monoclinic hafnium dioxide, F-for-O substitution adjacent to a Sr-for-Hf substitution, charge 0, spin 1/2, on the O site with 3 Hf at a mean 2.08 Å, about C1 symmetry, nucleus: Hf with 7 O at 2.04 to 2.23 Å, 3.08 Å from the atom with the most spin; DD-PBE0 on HSE06 geometries (remark: this charge is never the stable one); integrated spin magnetization in the atom's Voronoi volume: -0.004 electrons